Simulation summary

1. RuIrNiAl [R3m]: optB88-vdW calculated band-gap energy 0.00 eV